Compound	System	Functional	Remark	Result
pristine am-InGaZnO4 surface	surface Ga atom (bonded to 3 O, and to O of the adsorbate; 2.0 Å below the adsorbate-free surface's top heavy atom) beside intact adsorbed CO2, 0.86 nm⁻² coverage	r2SCAN ΔSCF on r2SCAN+rVV10 geometries	its lab check passed, but had no case like this; one small patch, and a learned potential made the glass; its calibration, in a metal, may not carry over; a bond of the surface opens	core-level Ga 2p3/2 binding energy (from the vacuum level of the adsorbate-free surface, calibrated to one measured line) 1123.54 eV
bare Mo(110) slab	Ga atom (in C2H6Ga; bonded to 2 C, and to 4 Mo of the surface) of the adsorbed product of the step GaMe3 → GaMe2* + Me*, 0.89 nm⁻² coverage	r2SCAN ΔSCF on r2SCAN+rVV10 geometries	its lab check passed, but had no case like this; its calibration, in a metal, may not carry over; the product may have lower forms	core-level Ga 2p3/2 binding energy (from the Fermi level, calibrated to one measured line) 1116.05 eV
hydroxylated α-Al2O3(0001) (15.3 bridging OH/nm²)	Ga atom (bonded to 3 F, and to O of the surface) of intact adsorbed GaF3, 0.73 nm⁻² coverage	HSE06 ΔSCF on r2SCAN+rVV10 geometries	its lab check passed, but had no case like this; its calibration, in a metal, may not carry over	core-level Ga 2p3/2 binding energy (from the vacuum level of the adsorbate-free surface, calibrated to one measured line) 1123.25 eV
pristine GaAs(110)	Ga atom (in C2H6Ga; bonded to 2 C, and to As of the surface) of reacted GaMe3 (split into C2H6Ga (on As) and CH3 (on Ga)), 0.74 nm⁻² coverage	PBEsol ΔSCF on r2SCAN+rVV10 geometries	its lab check passed, but had no case like this; its calibration, in a metal, may not carry over; other products may be lower	core-level Ga 2p3/2 binding energy (from the vacuum level of the adsorbate-free surface, calibrated to one measured line) 1122.18 eV
(0001) face of beta-Si3N4 bearing 6.0 NH2 and 6.0 NH species per square nanometre	Ga atom (in CH5GaN; bonded to N and C, and to 2 N of the surface) of the adsorbed product of the step N-GaMe2* + NH3 → N-GaMe(NH2)* + CH4 (earlier: GaMe3 binds at N-H and loses Me as CH4), 0.67 nm⁻² coverage	PBEsol ΔSCF on r2SCAN+rVV10 geometries	its lab check passed, but had no case like this; its calibration, in a metal, may not carry over; the product may have lower forms	core-level Ga 2p3/2 binding energy (from the vacuum level of the adsorbate-free surface, calibrated to one measured line) 1120.60 eV
clean β-Ga2O3(010) surface	surface Ga atom (bonded to 3 O, and to O of the adsorbate; 0.1 Å below the adsorbate-free surface's top heavy atom; Ga-O 1.76 to 1.87 Å, Ga-adsorbate O 1.92 Å) beside reacted acetic acid (split into C2H3O2 (on Ga) and H (on O)), 0.73 nm⁻² coverage	r2SCAN ΔSCF on r2SCAN+rVV10 geometries	its lab check passed, but had no case like this; the surface is metastable, as it has a lower form; its calibration, in a metal, may not carry over; other products may be lower	core-level Ga 2p3/2 binding energy (from the vacuum level of the adsorbate-free surface, calibrated to one measured line) 1123.00 eV
pristine NiAl(110)	Ga atom (bonded to 3 C, and to Ni and 2 Al of the surface) of intact adsorbed GaEt3, 1.08 nm⁻² coverage	r2SCAN ΔSCF on r2SCAN+rVV10 geometries	its lab check passed, but had no case like this; its calibration, in a metal, may not carry over; at best metastable, as a reacted form is lower	core-level Ga 2p3/2 binding energy (from the Fermi level, calibrated to one measured line) 1115.97 eV
pristine GaN(10-10)	surface Ga atom (bonded to 3 N, and to S of the adsorbate; 0.1 Å above the adsorbate-free surface's top heavy atom) beside reacted H2S (split into SH (on Ga) and H (on N)), 1.01 nm⁻² coverage	HSE06 ΔSCF on r2SCAN+rVV10 geometries	its lab check passed, but had no case like this; its calibration, in a metal, may not carry over; other products may be lower	core-level Ga 2p3/2 binding energy (from the vacuum level of the adsorbate-free surface, calibrated to one measured line) 1121.95 eV
Si(100)-(2×1), with one OH and one H on each dimer, and every OH on the same side of the row	Ga atom (bonded to 3 C, and to O of the surface) of intact adsorbed GaEt3, coverage 0.85 per nm²	PBEsol ΔSCF on r2SCAN+rVV10 geometries	its lab check passed, but had no case like this; its calibration, in a metal, may not carry over	core-level Ga 2p3/2 binding energy (from the vacuum level of the adsorbate-free surface, calibrated to one measured line) 1120.52 eV
bare Ru(0001)	Ga atom (in C2H6Ga; bonded to 2 C, and to 3 Ru of the surface) of the adsorbed product of the step GaMe3 → GaMe2* + Me*, coverage 0.99 per nm²	PBEsol ΔSCF on r2SCAN+rVV10 geometries	its lab check passed, but had no case like this; its calibration, in a metal, may not carry over; the product may have lower forms	core-level Ga 2p3/2 binding energy (from the Fermi level, calibrated to one measured line) 1116.00 eV
SiO2(101) (α-cristobalite, single SiOH: 4.9 nm⁻²)	Ga atom (in CH4GaO; bonded to O and C, and to 2 O of the surface) of the adsorbed product of the step O-GaMe2* + H2O → O-GaMe(OH)* + CH4 (earlier: GaMe3 binds at O-H and loses Me as CH4), 0.61 nm⁻² coverage	r2SCAN ΔSCF on r2SCAN+rVV10 geometries	its lab check passed, but had no case like this; its calibration, in a metal, may not carry over; the product may have lower forms	core-level Ga 2p3/2 binding energy (from the vacuum level of the adsorbate-free surface, calibrated to one measured line) 1123.65 eV
gaseous isopropoxodimethylgallium (GaMe2(OiPr))	Ga atom (bonded to O and 2 C), in the isolated-molecule limit	HSE06 ΔSCF on r2SCAN+rVV10 geometries	its lab check passed, but lacked some of these elements; its calibration, in a metal, may not carry over	core-level Ga 2p3/2 binding energy (from the vacuum level, calibrated to one measured line) 1123.36 eV